DFT results

Formula & Symmetry & System & Functional & Remark & Result \\
\hline
a free-standing (101) film of 4 cation layers cut from polar orthorhombic (Pmn21) HfO2 & - & indexed on a 3.4 × 5.1 × 3.8 Å cell, bare, faces named by its polarization as cut & PBEsol on r2SCAN+rVV10 geometries & not checked against measurements; the film left that phase as it relaxed, and what it became depends on the search & slab energy in excess of the bulk crystal divided by the total area of both surfaces 1.385 J m⁻²; excess energy over the monoclinic bulk crystal (space group P21/c) 680.0 meV per cation; vacuum level difference between the polar faces (positive minus negative) 0.00 eV \\
adatom of F on free-standing puckered monolayer SnS & - & - & dielectric-dependent range-separated hybrid r2SCAN & one charge is never the lowest in HSE06 (negative U); such values missed their lab check & transition level ε(0/+1) measured from the VBM 1.48 eV; transition level ε(0/+1) measured down from the CBM 1.60 eV; (+1/0) charge transition level relative to the vacuum level -4.19 eV; transition level ε(-1/0) measured from the VBM 1.16 eV; transition level ε(-1/0) measured down from the CBM 1.92 eV; (0/-1) charge transition level relative to the vacuum level -4.51 eV \\
non-crystalline In-Ga oxide of metal composition In:Ga = 3:1 & - & In atom (neighbours O at 2.04, 2.06, 2.07 and 2.07 Å; nearest metal In at 3.42 Å; 2.53 Å from the defect) at an O vacancy (charge +1; the missing O was bonded to 2 In and 1 Ga; nearest metals Ga at 1.8 Å, In at 2.5 Å, In at 2.6 Å, Ga at 2.9 Å and In at 3.6 Å) & HSE06 on r2SCAN geometries & a learned potential made the glass; it may ionize in a larger cell; this form is never the stable one in HSE06 & atomic s spin population ρs in the PAW sphere 0.004 electrons; l = 1 projected spin population in the atom's PAW augmentation sphere 0.004 electrons; d-orbital spin population in the atom's PAW sphere 0.004 electrons \\
the gas-phase abstraction TaBr5 + H → TaBr4 + HBr & - & - & ωB97M-V//ωB97X-D3(BJ) & this method missed its lab check on transition metals' reaction enthalpies; strong spin-orbit coupling is left out & heat of reaction ΔH at 298 K -108.7 kJ mol⁻¹; Gibbs free energy of reaction at 100 °C and 1 bar -129.1 kJ mol⁻¹; Gibbs free energy of reaction at 200 °C and 1 bar -134.0 kJ mol⁻¹; Gibbs free energy of reaction at 300 °C and 1 bar -138.6 kJ mol⁻¹; Gibbs free energy of reaction at 400 °C and 1 bar -142.8 kJ mol⁻¹ \\
amorphous InGaZnO4 of low density (5.24 g/cm³) & - & O atom (bonded to 2 In and 1 Ga at 1.90 to 2.12 Å), defect-free, quenched sample 4 & r2SCAN with semicore states & such values missed their lab check; a learned potential made the glass & ¹⁷O quadrupole coupling constant (C_Q) 3.60 MHz \\
gaseous SnMeF3⁺ & - & doublet, cation of: trifluoro(methyl)tin & ωB97X-D3(BJ) & - & ZPE 1.085 eV; lowest normal-mode frequency (harmonic) 86 cm-1; largest harmonic wavenumber 3222 cm-1 \\
hydroxylated α-cristobalite SiO2(101) with 4.9 single silanols per nm² & - & reaction O-Ru(EtCp)* + N2H4 → O-Ru(NHNH2)* + EtCpH (co-reactant's ligand exchange; following O-H* + Ru(EtCp)(dmpd) → O-Ru(EtCp)* + Hdmpd; the grafted Ru is bonded to one O and one OH of the surface; dmpd = 2,4-dimethylpentadienyl), 1.63 nm² cell & r2SCAN+rVV10 & the reference surface relaxed to a lower form & change in activation energy on including ZPE, with the adsorbed state as the initial state -0.16 eV; ZPE correction to the transition state energy, referenced to the separated reactants -0.11 eV; zero-point vibrational energy (ZPVE) correction to the adsorption energy of the reactant before it reacts 0.05 eV; zero-point correction to ΔE_rxn, from the separated reactants to the separated products -0.05 eV \\
β-Si3N4(0001) (surface groups per nm²: 6.0 Si-H, 6.0 NH) & - & reaction N-H* + HfCl4 → N-HfCl3* + HCl, 1.50 nm² cell, gas at 10 Pa & transition-state theory on r2SCAN+rVV10 & this method missed its lab check on sticking probabilities; a lower path may exist; with estimated vibrations & log10 of the prefactor of the reaction from the adsorbed state in s⁻¹ at 250 °C 11.4; log10 of the rate constant from the adsorbed state in s⁻¹ at 250 °C -9.7 \\
P21/c-phase Hf0.5Zr0.5O2 with 6.25% of cation sites Al, 6.25% of cation sites Sc and 3.12% of O sites vacant to compensate charge & - & stress-free, one quasi-random Hf14Zr14Al2Sc2O62 cell & HSE06 on r2SCAN+rVV10 geometries & not checked against measurements; a more distorted form of the stress-free polar phase is lower & E − E_Pca2_1 -63.9 meV per formula unit \\
GaP & P63mc & inversion domain boundary of the type IDB* on (10-10) & LDA on r2SCAN geometries & not checked against measurements & planar fault energy 260 mJ/m² \\
P21/c ZrO2 with 6.25% Al on the cation sublattice, 1.56% compensating vacancies on the O sublattice and sequential dopant filling of adjacent (010) cation planes (indexed in the polar cell) & - & stress-free, Zr30Al2O63 cell & r2SCAN meta-GGA & - & mean static dielectric constant at fixed strain 19.7; smallest principal static relative permittivity, strain-clamped 17.1; intermediate principal clamped static permittivity ε^S 20.2; highest principal component of the static clamped-strain permittivity 22.0 \\
reaction Al(iPr-amd)Cl* → Al(iPr-amd)* + Cl* on Al-terminated θ-CuAl2(001) & - & iPr-amd: N,N'-diisopropylacetamidinate & r2SCAN+rVV10//rev-vdW-DF2 & the same calculation in rev-vdW-DF2 missed its lab check & transition-state energy relative to the adsorbed reactant 0.54 eV \\
SiH4 adsorbed on fluorinated rutile SnO2(110), with 4.7 terminal F and 4.7 bridging F per nm² & - & coverage 0.78 per nm², reacted: split into SiH2F2 (with F2 from the surface, unbound) and H2 (unbound), 2 Si-H bonds opened and 1 H-H bond formed & RPBE-D3//r2SCAN+rVV10 & not checked against measurements; electrons probably enter the slab's conduction band, so it's sensitive to the cell and method; depends on the slab's thickness; other products may be lower & ΔE_ads, reactive, from the gas phase (exothermic < 0) -2.27 eV \\
W & Im-3m & interstitial Br, most stable site, Br next to 5 W, host W displaced off the lattice sites & r2SCAN meta-GGA & - & shortest bromine-tungsten distance 2.23 angstrom; distance from Br to the nearest ideal W lattice site (vacant) 1.48 angstrom \\
initially clean TiN(100) after adsorption of 11.2 H atoms per nm² & - & 0.71 nm² cell & r2SCAN+rVV10 & a rebuilt layer, which a real surface needn't reach & average Bader charge before modification on lifted surface N bonded to 3 added H -1.78 e; mean Bader charge of lifted surface N bonded to 3 H from the added atoms, after modification -1.17 e; initial mean length of the N–Ti back bonds that survive modification, for surface N that ends up lifted and bonded to 3 added H 2.119 angstrom; N–Ti bond length following modification, averaged over the intact back bonds of raised surface N bonded to 3 added H 2.252 angstrom \\
chlorine substituted for nickel at the (111) twin boundary in MnP-structured NiSi & - & 2.63 solute atoms per nm² & r2SCAN + Landauer transport & this method missed its lab check on pure metals' clean boundaries; may not be converged & RA_doped − RA_clean 0.41 fΩ m²; area-specific resistance 1.96 fΩ m²; mean probability of electron backscattering at the interface 54.6 %; conductance per area from the Landauer formula 0.2781 ×10¹⁵ S/m² \\